Relaxed structures from a DFT study of interstitial Cu at the threading edge (a-type) dislocation in ZnO (P63mc)

They can include metastable forms and reference structures, such as a clean host or a free molecule. Learned potentials proposed many of the starting structures, and made any amorphous part.

The defect in the dipole's cell (CuO340Zn340, charge +3), relaxed in r2SCAN:
681
Lattice="27.3351 0 0 1.646 28.0585 -0.0001 0 0 10.4225" pbc="T T T"
Zn 19.564 0.205 0.01
Zn 22.94 0.185 0.001
Zn 16.151 0.353 0.002
Zn 19.825 11.333 0.002
Zn 21.381 14.129 0.018
Zn 24.456 14.13 -0.001
Zn 18.366 14.359 0.008
Zn 22.916 16.911 0.045
Zn 19.949 17.172 0.043
Zn 16.943 17.419 0.025
Zn 13.917 17.609 0.003
Zn 15.57 20.401 0.022
Zn 12.437 20.508 -0.001
Zn 17.581 23.059 0.021
Zn 14.235 23.211 0.004
Zn 22.911 25.489 0.043
Zn 19.465 25.617 0.035
Zn 26.344 25.601 0.004
Zn 16.024 25.843 0.013
Zn 21.613 20.04 0.124
Zn 18.62 20.253 0.073
Zn 21.057 22.783 0.053
O 6.408 9.044 1.928
O 12.11 8.976 1.939
O 9.269 9.3 1.89
O 1.728 11.554 1.946
O 4.711 11.826 1.938
O 10.831 12.044 1.931
O 7.709 12.068 1.927
O 27.464 14.355 1.942
O 3.118 14.629 1.942
O 6.145 14.843 1.938
O 12.376 14.82 1.95
O 9.267 14.908 1.941
O 25.9 17.123 1.938
O 1.533 17.441 1.947
O 4.576 17.633 1.943
O 7.69 17.729 1.945
O 24.333 19.848 1.887
O 2.935 20.412 1.946
O 6.076 20.51 1.946
O 25.134 22.907 1.902
O 28.384 23.087 1.924
O 4.316 23.201 1.948
O 22.93 0.145 1.994
O 19.568 0.162 2.003
O 16.154 0.329 1.995
O 26.363 0.276 1.975
O 2.483 0.452 1.969
O 5.921 0.626 1.977
O 12.718 0.556 1.991
O 9.317 0.672 1.986
O 17.89 2.945 1.984
O 21.253 2.876 1.979
O 24.62 2.895 1.975
O 0.703 3.014 1.969
O 14.477 3.12 1.986
O 4.154 3.196 1.975
O 7.611 3.423 1.996
O 11.03 3.378 1.997
O 19.613 5.65 1.971
O 22.936 5.62 1.967
O 26.274 5.667 1.964
O 2.321 5.8 1.966
O 16.271 5.758 1.976
O 5.76 6.034 1.98
O 12.866 5.97 1.983
O 9.322 6.367 2.016
O 21.338 8.442 1.962
O 24.525 8.446 1.957
O 18.175 8.537 1.965
O 27.697 8.551 1.953
O 15.079 8.716 1.962
O 3.464 8.75 1.95
O 19.831 11.349 1.967
O 22.923 11.276 1.961
O 26.018 11.351 1.951
O 16.792 11.544 1.964
O 13.802 11.78 1.953
O 24.441 14.15 1.955
O 21.388 14.156 1.975
O 18.382 14.374 1.975
O 15.385 14.603 1.966
O 22.9 16.962 1.991
O 19.953 17.193 2.005
O 16.96 17.431 1.992
O 13.932 17.617 1.967
O 10.829 17.723 1.952
O 18.607 20.249 2.035
O 27.207 20.257 1.968
O 15.565 20.406 1.986
O 9.259 20.544 1.952
O 12.436 20.508 1.965
O 17.507 23.071 2.003
O 14.214 23.21 1.982
O 7.615 23.275 1.956
O 10.916 23.28 1.966
O 22.901 25.414 2.048
O 19.463 25.593 2.031
O 26.364 25.605 1.994
O 2.48 25.791 1.967
O 16.023 25.832 2.002
O 5.89 25.937 1.964
O 9.268 26.003 1.971
O 12.635 25.969 1.983
O 21.536 20.106 2.103
O 20.832 22.796 2.065
Zn 22.941 2.045 2.598
Zn 19.558 2.066 2.603
Zn 16.143 2.224 2.603
Zn 26.359 2.161 2.592
Zn 2.469 2.33 2.591
Zn 12.7 2.445 2.604
Zn 5.924 2.509 2.597
Zn 9.308 2.556 2.606
Zn 17.921 4.826 2.598
Zn 21.269 4.756 2.595
Zn 24.615 4.775 2.591
Zn 0.656 4.886 2.59
Zn 14.532 4.994 2.601
Zn 4.076 5.061 2.596
Zn 11.071 5.245 2.624
Zn 7.558 5.292 2.622
Zn 19.731 7.512 2.6
Zn 22.934 7.485 2.596
Zn 26.141 7.529 2.592
Zn 1.974 7.639 2.592
Zn 16.572 7.605 2.601
Zn 5.048 7.798 2.594
Zn 13.496 7.757 2.6
Zn 10.564 8.016 2.606
Zn 7.936 8.099 2.633
Zn 21.356 10.292 2.604
Zn 24.496 10.297 2.598
Zn 18.246 10.388 2.605
Zn 27.609 10.402 2.591
Zn 3.318 10.599 2.586
Zn 15.209 10.569 2.599
Zn 12.216 10.82 2.585
Zn 6.297 10.883 2.58
Zn 9.262 11.102 2.575
Zn 22.918 13.111 2.609
Zn 19.81 13.186 2.614
Zn 26.028 13.19 2.592
Zn 1.724 13.402 2.583
Zn 16.793 13.393 2.605
Zn 13.795 13.631 2.595
Zn 4.712 13.675 2.581
Zn 7.726 13.902 2.587
Zn 10.791 13.879 2.591
Zn 21.346 15.967 2.641
Zn 24.474 15.967 2.607
Zn 18.35 16.209 2.625
Zn 27.505 16.187 2.587
Zn 3.135 16.479 2.582
Zn 15.362 16.451 2.611
Zn 6.167 16.689 2.585
Zn 12.339 16.666 2.598
Zn 9.256 16.756 2.59
Zn 22.891 18.75 2.635
Zn 25.928 18.922 2.592
Zn 1.491 19.288 2.587
Zn 17.001 19.273 2.645
Zn 4.545 19.485 2.582
Zn 13.955 19.469 2.609
Zn 7.678 19.584 2.585
Zn 10.832 19.578 2.593
Zn 19.035 22.06 2.642
Zn 26.896 22.099 2.596
Zn 2.723 22.261 2.581
Zn 15.805 22.253 2.614
Zn 5.986 22.37 2.579
Zn 9.264 22.406 2.585
Zn 12.539 22.367 2.597
Zn 21.127 24.721 2.639
Zn 24.698 24.73 2.615
Zn 17.666 24.94 2.629
Zn 28.15 24.941 2.584
Zn 4.226 25.069 2.579
Zn 7.594 25.145 2.584
Zn 10.938 25.149 2.594
Zn 14.284 25.08 2.607
Zn 22.894 27.362 2.617
Zn 19.463 27.511 2.611
Zn 26.332 27.496 2.602
Zn 2.449 27.668 2.589
Zn 16.022 27.721 2.609
Zn 5.887 27.815 2.587
Zn 12.632 27.849 2.602
Zn 9.272 27.879 2.595
Zn 19.959 19.007 2.651
Zn 24.312 21.492 2.778
Cu 21.877 21.695 3.135
O 23.317 21.609 4.435
O 7.93 8.003 4.545
O 10.571 7.968 4.541
O 12.207 10.809 4.548
O 6.305 10.866 4.539
O 9.259 11.083 4.521
O 4.721 13.661 4.545
O 7.73 13.883 4.541
O 10.78 13.86 4.546
O 3.127 16.474 4.55
O 6.165 16.678 4.548
O 25.758 19.02 4.546
O 19.558 2.077 4.592
O 22.939 2.051 4.587
O 16.145 2.24 4.593
O 26.351 2.168 4.579
O 2.462 2.345 4.578
O 5.921 2.521 4.589
O 12.702 2.455 4.597
O 9.309 2.56 4.598
O 17.923 4.84 4.58
O 21.27 4.769 4.576
O 24.613 4.789 4.572
O 0.653 4.903 4.571
O 14.531 5.011 4.586
O 4.076 5.079 4.58
O 7.572 5.292 4.61
O 11.054 5.254 4.608
O 19.73 7.519 4.567
O 22.933 7.495 4.564
O 26.141 7.538 4.559
O 1.978 7.645 4.556
O 16.569 7.608 4.566
O 5.054 7.796 4.553
O 13.489 7.752 4.561
O 21.352 10.297 4.568
O 24.497 10.303 4.561
O 18.237 10.383 4.569
O 27.616 10.402 4.555
O 3.326 10.593 4.552
O 15.195 10.556 4.565
O 22.915 13.118 4.57
O 19.797 13.181 4.577
O 26.036 13.192 4.554
O 1.726 13.405 4.551
O 16.771 13.377 4.572
O 13.779 13.617 4.561
O 21.329 15.968 4.597
O 24.475 15.972 4.561
O 18.323 16.188 4.59
O 27.472 16.219 4.552
O 15.353 16.443 4.579
O 9.251 16.744 4.551
O 12.329 16.653 4.562
O 22.858 18.725 4.576
O 19.936 18.969 4.606
O 1.413 19.29 4.556
O 17.029 19.276 4.615
O 4.511 19.481 4.554
O 13.965 19.462 4.58
O 7.665 19.579 4.556
O 10.83 19.572 4.564
O 26.568 22.047 4.577
O 15.847 22.246 4.61
O 2.615 22.251 4.573
O 5.95 22.37 4.565
O 9.257 22.408 4.569
O 12.552 22.366 4.583
O 21.125 24.663 4.647
O 24.638 24.664 4.616
O 17.694 24.917 4.628
O 28.102 24.893 4.581
O 4.2 25.065 4.571
O 14.299 25.08 4.598
O 7.585 25.151 4.572
O 10.941 25.156 4.581
O 22.885 27.35 4.613
O 19.468 27.518 4.608
O 26.312 27.475 4.596
O 2.43 27.664 4.58
O 16.034 27.723 4.602
O 5.877 27.825 4.578
O 9.27 27.89 4.584
O 12.638 27.857 4.592
O 19.167 22.039 4.656
Zn 9.307 6.366 5.135
Zn 19.569 0.21 5.224
Zn 22.934 0.181 5.214
Zn 26.361 0.297 5.203
Zn 16.14 0.371 5.22
Zn 2.477 0.467 5.195
Zn 5.915 0.634 5.197
Zn 12.71 0.572 5.21
Zn 9.312 0.675 5.204
Zn 21.257 2.904 5.205
Zn 24.623 2.92 5.197
Zn 0.701 3.033 5.192
Zn 17.888 2.973 5.204
Zn 14.471 3.141 5.203
Zn 4.151 3.208 5.193
Zn 7.61 3.411 5.201
Zn 11.023 3.376 5.202
Zn 22.939 5.631 5.193
Zn 19.613 5.658 5.195
Zn 26.277 5.675 5.186
Zn 2.325 5.801 5.178
Zn 16.265 5.76 5.189
Zn 5.77 6.029 5.168
Zn 12.848 5.966 5.175
Zn 21.339 8.435 5.201
Zn 24.527 8.441 5.196
Zn 18.176 8.524 5.202
Zn 27.696 8.542 5.19
Zn 3.458 8.739 5.191
Zn 15.082 8.699 5.201
Zn 6.41 9.034 5.185
Zn 12.112 8.968 5.191
Zn 9.267 9.281 5.161
Zn 19.823 11.326 5.214
Zn 22.925 11.26 5.21
Zn 26.026 11.338 5.198
Zn 1.731 11.549 5.19
Zn 16.781 11.52 5.209
Zn 4.714 11.816 5.186
Zn 13.796 11.768 5.198
Zn 10.824 12.034 5.189
Zn 7.71 12.059 5.186
Zn 21.376 14.113 5.233
Zn 24.458 14.122 5.213
Zn 18.35 14.33 5.227
Zn 27.474 14.359 5.193
Zn 3.133 14.619 5.187
Zn 15.361 14.585 5.209
Zn 6.153 14.837 5.19
Zn 12.358 14.81 5.2
Zn 9.261 14.904 5.193
Zn 22.914 16.877 5.235
Zn 25.893 17.158 5.204
Zn 1.547 17.431 5.197
Zn 16.922 17.411 5.237
Zn 4.583 17.627 5.194
Zn 13.904 17.608 5.217
Zn 7.688 17.728 5.195
Zn 10.815 17.72 5.203
Zn 27.169 20.23 5.202
Zn 2.913 20.4 5.2
Zn 15.539 20.4 5.243
Zn 6.065 20.51 5.195
Zn 9.248 20.547 5.2
Zn 12.421 20.508 5.214
Zn 28.256 23.044 5.226
Zn 4.273 23.198 5.196
Zn 14.207 23.217 5.227
Zn 7.598 23.282 5.195
Zn 10.908 23.289 5.205
Zn 22.896 25.476 5.244
Zn 26.349 25.608 5.213
Zn 2.463 25.791 5.196
Zn 5.88 25.946 5.192
Zn 16.009 25.853 5.228
Zn 9.26 26.013 5.198
Zn 12.627 25.981 5.209
Zn 19.887 17.099 5.271
Zn 24.22 19.906 5.325
Zn 18.582 20.224 5.297
Zn 24.86 22.855 5.32
Zn 17.494 23.072 5.279
Zn 19.425 25.678 5.253
Zn 21.455 19.635 5.495
Zn 20.639 22.995 5.477
O 6.407 9.044 7.14
O 9.268 9.3 7.101
O 10.831 12.045 7.144
O 7.708 12.069 7.139
O 22.932 0.15 7.204
O 19.562 0.173 7.214
O 16.161 0.32 7.211
O 26.348 0.253 7.191
O 2.47 0.434 7.183
O 12.724 0.546 7.204
O 5.915 0.617 7.189
O 9.318 0.665 7.198
O 17.887 2.948 7.195
O 21.254 2.877 7.192
O 24.622 2.895 7.185
O 0.698 3.005 7.182
O 14.479 3.116 7.198
O 4.149 3.189 7.187
O 7.609 3.419 7.208
O 11.031 3.373 7.209
O 22.938 5.62 7.179
O 19.613 5.651 7.183
O 26.275 5.667 7.176
O 2.319 5.797 7.178
O 16.27 5.759 7.187
O 5.758 6.032 7.192
O 12.866 5.969 7.195
O 9.322 6.366 7.228
O 21.338 8.444 7.174
O 24.526 8.448 7.169
O 18.175 8.539 7.176
O 27.697 8.554 7.165
O 15.079 8.718 7.174
O 3.462 8.752 7.163
O 12.109 8.975 7.151
O 22.923 11.28 7.172
O 19.832 11.352 7.179
O 26.018 11.355 7.163
O 16.793 11.547 7.178
O 1.724 11.564 7.159
O 4.71 11.828 7.15
O 13.802 11.781 7.164
O 21.388 14.159 7.187
O 24.442 14.155 7.168
O 18.385 14.381 7.192
O 27.453 14.38 7.158
O 3.115 14.635 7.154
O 15.387 14.606 7.177
O 6.143 14.845 7.15
O 12.377 14.823 7.162
O 9.266 14.911 7.154
O 22.904 16.958 7.179
O 19.958 17.218 7.229
O 25.866 17.183 7.161
O 16.968 17.435 7.202
O 1.521 17.452 7.161
O 4.567 17.636 7.156
O 13.936 17.622 7.18
O 7.687 17.731 7.157
O 10.829 17.726 7.165
O 24.217 20.039 7.235
O 18.664 20.246 7.249
O 27.149 20.251 7.153
O 2.896 20.404 7.16
O 15.591 20.407 7.204
O 6.059 20.507 7.159
O 9.256 20.543 7.166
O 12.446 20.507 7.179
O 28.184 23.005 7.195
O 4.25 23.177 7.171
O 14.253 23.196 7.204
O 7.596 23.267 7.172
O 10.923 23.274 7.182
O 22.886 25.463 7.235
O 19.492 25.576 7.238
O 26.309 25.55 7.201
O 2.441 25.75 7.18
O 16.045 25.809 7.214
O 5.873 25.921 7.177
O 9.265 25.995 7.183
O 12.643 25.959 7.196
O 21.567 20.063 7.305
O 21.079 22.783 7.322
O 24.679 22.766 7.264
O 17.627 23.024 7.25
Zn 22.945 2.046 7.81
Zn 19.555 2.071 7.816
Zn 26.354 2.143 7.803
Zn 16.145 2.218 7.816
Zn 2.463 2.316 7.801
Zn 12.702 2.438 7.816
Zn 5.921 2.502 7.808
Zn 9.308 2.551 7.818
Zn 17.92 4.827 7.809
Zn 21.27 4.757 7.807
Zn 24.617 4.774 7.803
Zn 0.654 4.88 7.801
Zn 14.533 4.991 7.813
Zn 4.074 5.056 7.806
Zn 11.072 5.242 7.836
Zn 7.557 5.289 7.833
Zn 19.731 7.513 7.812
Zn 22.935 7.486 7.808
Zn 26.141 7.529 7.804
Zn 1.973 7.637 7.803
Zn 16.572 7.606 7.813
Zn 5.046 7.798 7.804
Zn 13.496 7.756 7.812
Zn 10.564 8.014 7.816
Zn 7.935 8.1 7.845
Zn 21.357 10.294 7.816
Zn 24.496 10.3 7.809
Zn 18.247 10.389 7.818
Zn 27.609 10.405 7.802
Zn 3.314 10.604 7.796
Zn 15.209 10.571 7.811
Zn 12.216 10.821 7.796
Zn 6.295 10.884 7.791
Zn 9.262 11.103 7.786
Zn 22.918 13.116 7.823
Zn 19.812 13.188 7.829
Zn 26.028 13.195 7.805
Zn 1.714 13.416 7.793
Zn 16.795 13.398 7.819
Zn 13.797 13.633 7.805
Zn 4.707 13.678 7.792
Zn 7.724 13.905 7.798
Zn 10.791 13.881 7.802
Zn 24.472 15.974 7.82
Zn 18.36 16.219 7.847
Zn 27.471 16.223 7.794
Zn 3.121 16.487 7.794
Zn 15.369 16.456 7.822
Zn 6.16 16.694 7.796
Zn 12.341 16.67 7.81
Zn 9.254 16.76 7.802
Zn 25.799 19.015 7.8
Zn 1.423 19.304 7.8
Zn 17.042 19.282 7.85
Zn 4.515 19.492 7.792
Zn 13.972 19.474 7.822
Zn 7.668 19.589 7.795
Zn 10.835 19.582 7.805
Zn 22.92 21.642 7.795
Zn 26.527 22.026 7.775
Zn 2.609 22.252 7.775
Zn 15.873 22.251 7.831
Zn 5.95 22.37 7.786
Zn 9.258 22.407 7.796
Zn 12.558 22.368 7.808
Zn 24.625 24.68 7.823
Zn 17.697 24.915 7.842
Zn 28.102 24.89 7.797
Zn 4.204 25.053 7.791
Zn 7.587 25.139 7.796
Zn 10.939 25.145 7.806
Zn 14.296 25.072 7.821
Zn 22.891 27.378 7.83
Zn 19.471 27.494 7.833
Zn 26.315 27.455 7.809
Zn 2.435 27.638 7.798
Zn 16.03 27.704 7.821
Zn 5.88 27.803 7.797
Zn 12.635 27.841 7.814
Zn 9.27 27.873 7.806
Zn 21.35 15.975 7.851
Zn 22.913 18.726 7.891
Zn 19.253 22.024 7.892
Zn 21.173 24.697 7.893
Zn 20.007 19.027 7.96
O 6.306 10.866 9.75
O 9.261 11.083 9.732
O 19.556 2.074 9.806
O 22.941 2.054 9.799
O 16.148 2.229 9.805
O 26.351 2.168 9.789
O 2.462 2.345 9.788
O 5.922 2.521 9.799
O 12.703 2.453 9.808
O 9.31 2.559 9.809
O 17.922 4.839 9.792
O 21.269 4.769 9.788
O 24.614 4.79 9.783
O 0.652 4.903 9.781
O 14.532 5.008 9.798
O 4.077 5.079 9.79
O 7.572 5.292 9.82
O 11.055 5.254 9.819
O 19.729 7.52 9.779
O 22.932 7.496 9.776
O 26.14 7.539 9.77
O 1.978 7.645 9.767
O 16.569 7.609 9.778
O 5.055 7.796 9.763
O 13.491 7.753 9.772
O 7.931 8.003 9.757
O 10.572 7.968 9.752
O 21.351 10.299 9.779
O 24.497 10.304 9.772
O 18.239 10.387 9.781
O 27.615 10.402 9.766
O 3.326 10.593 9.762
O 15.2 10.561 9.777
O 12.21 10.81 9.759
O 22.915 13.12 9.783
O 19.803 13.19 9.79
O 26.033 13.194 9.766
O 1.727 13.404 9.759
O 16.787 13.391 9.786
O 13.786 13.62 9.772
O 4.722 13.661 9.757
O 7.732 13.884 9.752
O 10.783 13.861 9.757
O 21.349 15.981 9.804
O 24.465 15.979 9.775
O 18.372 16.227 9.811
O 27.472 16.218 9.759
O 15.374 16.449 9.791
O 3.129 16.473 9.762
O 6.168 16.678 9.759
O 9.257 16.745 9.763
O 12.34 16.655 9.773
O 22.873 18.74 9.827
O 25.796 19.021 9.761
O 1.423 19.293 9.773
O 17.074 19.283 9.822
O 4.518 19.481 9.765
O 13.987 19.465 9.793
O 7.672 19.58 9.766
O 10.842 19.574 9.775
O 26.56 22.028 9.78
O 15.887 22.248 9.82
O 2.621 22.251 9.766
O 5.954 22.371 9.77
O 9.264 22.409 9.778
O 12.567 22.367 9.792
O 24.63 24.673 9.83
O 17.708 24.919 9.834
O 28.099 24.905 9.789
O 4.201 25.068 9.779
O 14.307 25.079 9.808
O 7.587 25.152 9.781
O 10.945 25.156 9.791
O 22.889 27.359 9.831
O 19.476 27.487 9.828
O 26.312 27.471 9.802
O 2.431 27.664 9.786
O 16.037 27.717 9.812
O 5.878 27.825 9.787
O 9.272 27.889 9.794
O 12.64 27.854 9.802
O 20.063 19.065 9.91
O 22.927 21.669 9.904
O 19.277 22.045 9.888
O 21.17 24.645 9.899
Zn 9.307 6.366 10.345
Zn 26.36 0.293 10.407
Zn 2.477 0.467 10.403
Zn 5.916 0.633 10.407
Zn 12.715 0.568 10.419
Zn 9.314 0.673 10.414
Zn 21.256 2.903 10.414
Zn 24.626 2.922 10.408
Zn 0.702 3.032 10.401
Zn 17.887 2.972 10.416
Zn 14.474 3.136 10.413
Zn 4.151 3.207 10.403
Zn 7.611 3.41 10.411
Zn 11.025 3.375 10.412
Zn 22.939 5.631 10.404
Zn 19.612 5.658 10.406
Zn 26.277 5.676 10.397
Zn 2.325 5.801 10.388
Zn 16.265 5.761 10.4
Zn 5.771 6.029 10.378
Zn 12.849 5.966 10.386
Zn 21.339 8.437 10.411
Zn 24.526 8.442 10.406
Zn 18.177 8.527 10.413
Zn 27.696 8.543 10.401
Zn 3.458 8.739 10.401
Zn 15.084 8.703 10.411
Zn 6.41 9.034 10.396
Zn 12.114 8.968 10.401
Zn 9.268 9.281 10.372
Zn 22.924 11.263 10.42
Zn 26.025 11.34 10.409
Zn 1.731 11.549 10.399
Zn 16.785 11.531 10.417
Zn 4.714 11.816 10.397
Zn 13.798 11.77 10.409
Zn 10.826 12.034 10.4
Zn 7.711 12.059 10.397
Zn 27.475 14.361 10.399
Zn 3.133 14.618 10.397
Zn 15.366 14.59 10.421
Zn 6.154 14.837 10.399
Zn 12.361 14.811 10.411
Zn 9.263 14.905 10.403
Zn 25.891 17.162 10.4
Zn 1.546 17.43 10.401
Zn 4.585 17.628 10.401
Zn 7.692 17.729 10.404
Zn 10.822 17.722 10.412
Zn 24.252 19.99 10.362
Zn 27.185 20.242 10.42
Zn 2.922 20.408 10.402
Zn 6.071 20.512 10.402
Zn 9.257 20.548 10.408
Zn 24.808 22.808 10.36
Zn 28.244 23.038 10.366
Zn 4.272 23.198 10.393
Zn 7.602 23.282 10.401
Zn 10.918 23.286 10.411
Zn 2.462 25.791 10.405
Zn 5.881 25.946 10.402
Zn 9.263 26.011 10.408
Zn 12.634 25.977 10.419
